Computed values

[r²SCAN] tetragonal Hf-Ti-Mn-Ru compound HfTiMnRu (P4mm): minimum optical phonon frequency ω_min at the Γ point (imaginary modes negative) = 123.9 cm^-1
[MACE-MPA-0 (machine-learned potential)] SrAl2O4 (Fd-3m): minimum optical phonon frequency ω_min at the Γ point (imaginary modes negative) = 111.6 cm^-1
[GGA-PBEsol] tetragonal Fe-Co-In compound FeCo2In4 (I4/mmm) (remark: doubtful): minimum optical phonon frequency ω_min at the Γ point (imaginary modes negative) = 48.13 cm^-1
[HSE] La2Ni3Ge (P-6m2), +0.5% biaxial strain in the (0001) plane: minimum optical phonon frequency ω_min at the Γ point (imaginary modes negative) = 71.21 cm^-1
[PET-OMat-S (machine-learned potential)] trigonal Al2C (aluminum carbide) (P-3m1), at the lattice parameters of Al2B: minimum optical phonon frequency ω_min at the Γ point (imaginary modes negative) = -303.6 cm^-1
[GGA-PBEsol] rhombohedral Sc2InYN4 (scandium indium yttrium nitride) (R-3m): minimum optical phonon frequency ω_min at the Γ point (imaginary modes negative) = 95.74 cm^-1, average ε∞ = 10.24, directionally averaged linear coefficient of thermal expansion (CTE) at room temperature = 8.898 10⁻⁶/K, α⊥c(300 K) = 8.993 10⁻⁶/K, c-axis coefficient of thermal expansion (CTE) at room temperature = 8.709 10⁻⁶/K, Grüneisen γ(300 K) = 1.887
[HSE] Sc2TeS (P63/mmc): minimum optical phonon frequency ω_min at the Γ point (imaginary modes negative) = 83.32 cm^-1
[MACE-MPA-0 (machine-learned potential)] tetragonal W-Ru-Al compound WRu4Al3 (I4/mmm), -2.25% strain along the [100] axis, no transverse cell relaxation: minimum optical phonon frequency ω_min at the Γ point (imaginary modes negative) = 122.7 cm^-1